Cs2Pt2NiSe4 [Fmmm], neutral Ni vacancy, 36-atom cell by r²SCAN+rVV10 -> net spin moment of the cell 1.996 μB, largest spin moment on one atom 0.234 μB
BF₅Ni [C2/c], S_{F} (site 1 of 3), sublattice concentration 1/20 by BEEF-vdW (remark: not the ground state) -> net spin moment of the cell 9.001 μB, largest spin moment on one atom 1.748 μB
ordered Mg₀.₂₅Cd₀.₅Hg₀.₂₅Te [I4̄], As_{Te}, sublattice concentration 1/16 by r²SCAN+D3(BJ)-ATM (remark: doubtful) -> net spin moment of the cell 0.250 μB, largest spin moment on one atom 0.059 μB
rock-salt CdS [Fm-3m], Sb substituting for Cd, 25% Sb by DD-r²SCANH (remark: doubtful) -> net spin moment of the cell 0.333 μB, largest spin moment on one atom 0.217 μB
MnSe₄SiTl₂ [I4̄2m], neutral Tl_{Si}, 32-atom host supercell by DFT (r2SCAN) (remark: not the ground state) -> net spin moment of the cell 19 μB, largest spin moment on one atom 4.374 μB
dolomite-type B₂MnO₆Sn, neutral Vac_{Sn}, 40-atom host supercell by DFT-PBEsol -> net spin moment of the cell 16 μB, largest spin moment on one atom 3.708 μB
Al₇AsP₃Sb₃ [R3m], S_{P} (site 2 of 3), sublattice concentration 1/9 by TASK (remark: doubtful) -> net spin moment of the cell 0.300 μB, largest spin moment on one atom 0.014 μB
K2Li2RhO4 [C2/m], Se substituting for O (3-fold site), 1 in 16 by BLYP -> net spin moment of the cell 0.026 μB, largest spin moment on one atom 0.482 μB
Y2SSe2 [Cmcm], neutral S vacancy, 30-atom cell by DFT-PBEsol (remark: doubtful: the moment doesn't fit the electron count, so bands are partly filled on this k-mesh) -> net spin moment of the cell 0.888 μB, largest spin moment on one atom 0.056 μB
alpha-PbO2-type calcium chloride, Sc_{Ca}, sublattice concentration 1/8 by DFT (r2SCAN) -> net spin moment of the cell 1 μB, largest spin moment on one atom 0.741 μB
GeS2 [P42/nmc], In substituting for Ge, 1 in 18 by TASK (remark: doubtful) -> net spin moment of the cell 1 μB
rock-salt magnesium oxide, As_{Mg}, sublattice concentration 1/27 by DFT (LDA) -> net spin moment of the cell 1 μB, largest spin moment on one atom 0.253 μB
Br₃FrNi [P6₃/mmc], neutral Vac_{Br}, 30-atom host supercell by DFT-PBEsol -> net spin moment of the cell 11 μB, largest spin moment on one atom 1.369 μB
tetragonal barium molybdate, Au_{Mo}, sublattice concentration 1/4 by DFT (r2SCAN) -> net spin moment of the cell 3 μB, largest spin moment on one atom 0.591 μB
AlHfMn₄ [F4̄3m], neutral Vac_{Mn}, 24-atom host supercell by DFT-PBEsol (remark: doubtful) -> net spin moment of the cell 0.084 μB, largest spin moment on one atom 0.020 μB
InSe₂, neutral Vac_{Se} (next to 3 In) in a sheet, 24-atom host supercell by r²SCAN+D3(BJ)-ATM -> net spin moment of the cell 2 μB, largest spin moment on one atom 0.316 μB
Mg3BN3 [P63/mmc], Mo substituting for Mg (4-fold site), 1 in 24 by DFT-PBEsol -> net spin moment of the cell 2 μB
ordered In₀.₇₅Ga₀.₂₅Se [Pmm2], Hg_{Ga}, sublattice concentration 1/4 by HSE06+D3(BJ) (remark: doubtful) -> net spin moment of the cell 0.500 μB, largest spin moment on one atom 0.048 μB
Co2AlGe [Fm-3m], neutral Al-on-Co antisite, 32-atom cell by BEEF-vdW (remark: doubtful) -> net spin moment of the cell 9.139 μB
GeNa₂S₃ [P2₁/c], Ga_{Ge}, 12.5% Ga-doped by r²SCAN+rVV10 -> net spin moment of the cell 1 μB, largest spin moment on one atom 0.360 μB
ordered SnGe₀.₅Si₁.₅N₄ [R3m], neutral Vac_{Si}, 28-atom host supercell by DD-r²SCANH -> net spin moment of the cell 4 μB, largest spin moment on one atom 0.621 μB
CrRbSe₄Sn [Pm], In_{Sn}, sublattice concentration 1/4 by r²SCAN+rVV10 -> net spin moment of the cell 11.02 μB, largest spin moment on one atom 3.019 μB
S₆Se₂Sn₃Zr [P3m1], Sb_{Se} (next to 3 Zr), sublattice concentration 1/6 by GAM (remark: doubtful: the moment doesn't fit the electron count, so bands are partly filled on this k-mesh) -> net spin moment of the cell 0.750 μB, largest spin moment on one atom 0.125 μB
VMoO5 [P4/n], F substituting for O (1-fold site), 5% F by AK13 -> net spin moment of the cell 5 μB, largest spin moment on one atom 1.859 μB